Computed values

interstitial O in amorphous Ga-Zn oxide (Ga:Zn = 2:1), charge -1, with O bonded to Ga at 1.84 Å, Zn at 2.06 Å, Zn at 2.26 Å by r²SCAN (remark: a learned potential made the glass; a lower form of another sort isn't counted; the holes would rather be in the valence band) → Bader effective charge of that O -0.96 e
HZO [Pc, #7], Al incorporated on the Zr sublattice adjacent to Ti incorporated on the Hf sublattice (Al<sub>Zr</sub>–Ti<sub>Hf</sub>), polar orthorhombic phase, Hf and Zr in alternate (001) planes, charge 0, spin 1/2, about C1 symmetry, nucleus: Zr with 7 O at 2.03 to 2.46 Å, 2.46 Å from the atom with the most spin by DD-PBE0 on HSE06 geometries (remark: a lower, rearranged state exists; the isotropic part is numerically unsure by about 3 MHz; the isotropic part lacks core polarization) → ⁹¹Zr Fermi contact term A<sub>iso</sub> 5.33 MHz
indium phosphide, C incorporated on the P sublattice adjacent to P on the In site (C<sub>P</sub>–P<sub>In</sub>), charge 0, spin 1/2, about Cs symmetry, nucleus: In with 1 C at 2.32 Å and 3 P at 2.58 to 2.61 Å, 5.98 Å from the atom with the most spin by DD-PBE0 on HSE06 geometries → net unpaired spin inside the atomic Voronoi polyhedron 0.025 electrons
the reaction Co(cyclo[C(CHCH3)CHCHCHCH])(EtCp)* → Co(EtCp)* + cyclo[C(CHCH3)CHCHCHCH]* on Al/Co-terminated CoAl(110) by harmonic transition-state theory on rev-vdW-DF2 (remark: this method missed its lab check on barriers; no saddle, as the path falls straight to the products) → base-10 logarithm of the forward reaction rate constant in s⁻¹ at 200 °C 10.9, base-10 logarithm of the forward reaction rate constant in s⁻¹ at 300 °C 11.3, base-10 logarithm of the forward reaction rate constant in s⁻¹ at 400 °C 11.7, log10 of the backward rate constant in site⁻¹ s⁻¹ at 300 °C and unit coverages 1.6
gaseous TaCl3(OiPr)2⁺, doublet, cation of: trichlorodiisopropoxotantalum by ωB97X-D3(BJ) → smallest chlorine–tantalum–oxygen angle 92 °, largest Cl–Ta–O bond angle 141 °, θ_O-Ta-O 107 °
reactant adduct in the vapor-phase protolysis step NbCl<sub>4</sub>F + HF → NbCl<sub>3</sub>F<sub>2</sub> + HCl, singlet by ωB97M-V//ωB97X-D3(BJ) (remark: not checked against measurements) → relative enthalpy at 298 K (vs. separated reactants) -27.6 kJ mol⁻¹
stibnite Sb2S3 [Pnma], N on S's site, on the 4c site with 3 Sb neighbours at a mean 2.75 Å by r2SCAN+rVV10 → unpaired electron count at charge +4 1, on-site magnetic moment of N in the +4 charge state, integrated over the PAW sphere 0.16 Bohr magnetons
amorphous In-Ga-Zn oxide (In:Ga:Zn = 3:2:1), In atom (bonded to 5 O; to 4 O without the defect; 3.42 Å from the defect) at an O vacancy (charge +2; the missing O was bonded to 2 In, 1 Ga and 1 Zn; nearest metals Ga at 2.0 Å, In at 2.1 Å, Zn at 2.2 Å, In at 2.2 Å and In at 3.4 Å) by HSE06 on r2SCAN geometries (remark: such values missed their lab check, which had only other elements; a learned potential made the glass; the sign means little, as η is near 1) → ¹¹⁵In nuclear quadrupole coupling constant (C_Q) -320 MHz
otherwise clean Ge(001)-2×1 under +1.5% in-plane strain, reaction PH2* → PH* + H* (decomposition of an adsorbed fragment; the group's H moves to a surface Ge atom that is two bonds from its site, and its P atom bonds to a surface Ge atom that is two bonds from its site) at the two atoms of one dimer (Ge-PH2 and Ge-H), 2.64 nm² cell by r2SCAN+rVV10 (remark: this method missed its lab check on barriers; a state with two lone dangling bonds may have a lower, spin-polarized form; a structure isn't fully relaxed; its electronic state is in doubt; the path was followed in a higher electronic state) → barrier height 1.43 eV, barrier for the reverse reaction 1.04 eV
α-cristobalite SiO<sub>2</sub>(101) slab terminated by 4.9 single Si–OH groups per nm² of surface, etch step (*O)SiF3 + HBr(g) → *OH + SiBrF3(g) (HBr breaking the last Si-O back bond; once the site has reacted with 2 HF), 1.63 nm² cell by r2SCAN+rVV10 (remark: the saddle covers only a later part of the step) → zero-point contribution to the activation barrier measured from the adsorbed reactant 0.02 eV
thermal ALD of CoSi2 on Co/Si-terminated CoSi2(110) from Co(tmeda)Cl2, then Si2Cl6, then H2, doses: 10 Pa for 2 s then 100 Pa for 10 s then 100 Pa for 10 s, with 5 s purges, tmeda: tetramethylethylenediamine by a mean-field microkinetic model on rev-vdW-DF2 (worse than guessing on published processes) (remark: this model missed its lab check; growth from the precursor alone may be false; the model has no sink for the precursor's carbon, so any that stays limits growth; no growth of CoSi2; that may be false, as this functional puts deposition too far uphill) → net Co growth per cycle at 100 °C 0.12 atoms/nm², net Si growth per cycle at 100 °C 0.060 atoms/nm²
wurtzite AlN [P63mc], Ga on Al's site next to Li on Al's site, charge -1, spin 1/2, about Cs symmetry, nucleus: N with 3 Al at 1.82 to 1.85 Å and 1 Li at 1.95 Å, 3.31 Å from the atom with the most spin, mean of 2 alike by DD-PBE0 on HSE06 geometries → isotropic part of the nitrogen-14 hyperfine tensor 2.92 MHz, ¹⁴N anisotropic hyperfine constant b (A∥ = a + 2b) 1.96 MHz, net unpaired spin inside the atomic Voronoi polyhedron 0.036 electrons
rutile titanium dioxide, Os incorporated on the Ti sublattice (Os<sub>Ti</sub>), net spin 2 μB at charge 0 and 1 μB at charge -1 by r²SCAN (remark: depends on the cell's size; this method missed its lab check) → (0/-) thermodynamic transition level above the valence band edge 1.98 eV, (0/-) thermodynamic transition level below the conduction band edge 0.24 eV
cubic indium(III) oxide, Mo incorporated on the In sublattice adjacent to a native O interstitial (Mo<sub>In</sub>–O<sub>i</sub>), charge 0, spin 1/2, on the In site with 6 O at a mean 2.19 Å, about C1 symmetry, nucleus: In with 6 O at 2.12 to 2.22 Å, 3.32 Å from the atom with the most spin by PBEsol on HSE06 geometries (remark: the sign means little, as η is near 1) → ¹¹⁵In nuclear quadrupole coupling constant -120 MHz
dimer-reconstructed Si(100)-(2×1) surface with each dimer atom capped by one F, etch step F(g) → F (on its neighbour Si), with none of the surface's bonds parted (the first reaction of F• near the C-Si back bond of (*Si)2(*SiF)CF; C in place of the reacting Si atom), 1.18 nm² cell by r2SCAN+rVV10 (remark: not checked against measurements; a structure isn't fully relaxed; its electronic state is in doubt) → reaction energy referenced to the separated reactants -3.55 eV
initially clean Ag(111) after adsorption of 10.4 N atoms per nm², reaction NH3(g) → N(surface) + 3/2 H2(g), 0.86 nm² cell by RPBE//r2SCAN+rVV10 (remark: r2SCAN+rVV10 missed its lab check; a rebuilt layer, which a real surface needn't reach) → mean ΔE<sub>rxn</sub> from zero up to this coverage 3.82 eV
vanadium disilicide [P6<sub>2</sub>22, #180], atomic site-swapping disorder, long-range order parameter 0.76, where 1 is ordered and 0 random, begun with parallel moments by PBEsol → ρ 4.65 g/cm^3, (V − V<sub>perfect</sub>)/V<sub>perfect</sub> at equal number of lattice sites (uncertainty ≥ 0.5 pp) 2.2 %
the second transition state in the aqueous cleavage of the Si-N bond of SiH(OH)2-NHSiH3 (a cluster model of silicon nitride) by water (helped by NH3), 3 further explicit waters, etchant at 1 mol/L, associative path; at this point: H transfer by ωB97M-V/SMD//B3LYP-D4 → WBI of the Si–N bond to the leaving group 0.50, charge of the central Si in Knizia's intrinsic atomic orbital scheme 1.58 e, intrinsic atomic orbital (IAO) charge of the departing nitrogen -1.06 e
gaseous SiF2(SH), name: difluoro(sulfanyl)silicon by G0W0@ωB97X-D3(BJ)//ωB97X-D3(BJ) (remark: not checked against measurements) → binding energy of occupied level 1, counted from the highest, with levels of like energy grouped 9.5 eV, binding energy of occupied level 2, counted from the highest, with levels of like energy grouped 10.9 eV, binding energy of occupied level 3, counted from the highest, with levels of like energy grouped 11.1 eV, binding energy of occupied level 4, counted from the highest, with levels of like energy grouped 13.1 eV, binding energy of occupied level 5, counted from the highest, with levels of like energy grouped 13.7 eV, binding energy of occupied level 6, counted from the highest, with levels of like energy grouped 14.9 eV
amorphous mixed oxide of indium, gallium and zinc in the atomic proportions 1:3:6, H atom (neighbours Ga at 1.64 Å (which has 3 O), Zn at 2.00 Å (3 O); nearest O at 2.72 and 2.80 Å) at an O vacancy holding one H (charge -1; as H on metal; the missing O was bonded to 1 Ga and 2 Zn; nearest metals Ga at 1.8 Å, Zn at 1.9 Å, Zn at 2.5 Å, Ga at 2.9 Å and Zn at 3.4 Å) by HSE06 on r2SCAN geometries (remark: such values missed their lab check, which had only other elements; a learned potential made the glass; it may ionize in a larger cell; metals trap two of the electrons, and in HSE06 such forms are almost never as stable as charge +1) → ²H QCC (C_Q) 0.070 MHz, EFG asymmetry parameter η 0.10
AsH<sub>3</sub> on fluorinated wurtzite ZnO(10-10), surface F density 11.9 × 10¹⁴ cm⁻², coverage 0.75 per nm², intact by HSE06-D3//r2SCAN+rVV10 (remark: not checked against measurements; the surface is metastable, as it has a lower form) → adsorption energy E<sub>ads</sub> (negative = exothermic) -0.57 eV
α-gallium(III) oxide, Ar interstitial (Ar<sub>i</sub>) by HSE06 → nearest-neighbour distance d<sub>NN</sub> of Ar (neighbour: Ga), charge +2 2.23 Å, nearest-neighbour distance d<sub>NN</sub> of Ar (neighbour: O), charge 0 2.27 Å
alpha-Al2O3 [R-3c], vacancy of O next to a vacancy of O, net spin 1 μB at charge -1 and 0 μB at charge -2 by HISS (remark: such values missed their lab check) → photoluminescence linewidth at 0 K for recombination of a valence-band hole with the defect in charge state -2 0.65 eV
pristine Ir(111), band of the umbrella of CH3 bonded to Ir (one mode per cell) at the reacting site after the step SiMe3* → SiMe2* + Me* (earlier: SiMe3(NMe2) dissociates at its bond to NMe2), 1.0 nm² cell by rev-vdW-DF2 (remark: not checked against measurements; the product may have lower forms) → per-cell infrared absorption intensity for light polarized normal to the surface 0.1 km/mol